Computed values

Sr2Hg2Nb3O10 (I4/mmm) by r2SCAN+rVV10 → enthalpy of formation -2.69 eV/atom